Calculated properties

We ran r2SCAN on La2Ru2Ge (C2/c) and found that its elastic stiffness C11 is 151 GPa, its elastic stiffness C12 is 86.8 GPa, its elastic stiffness C13 is 88.4 GPa, its elastic stiffness C22 is 95.0 GPa, its elastic stiffness C23 is 77.9 GPa and its elastic stiffness C33 is 138 GPa. When zirconium rhodium tin silicide (Zr3Rh9Sn3Si2) (P-62m) is calculated with r2SCAN, the density of states at the Fermi level is 0.41 per eV per atom. We ran r2SCAN+rVV10 on LiBa2AuSb2 (P-6m2) and found that its DOS at the Fermi level (SOC included) is 0.008 per eV per atom. When pyrochlore O7Pt2Tl2 is calculated with HSE06, the computed Eg (direct) is 1.93 eV, the computed band gap including spin-orbit coupling is 1.70 eV and the computed direct band gap with SOC is 1.70 eV.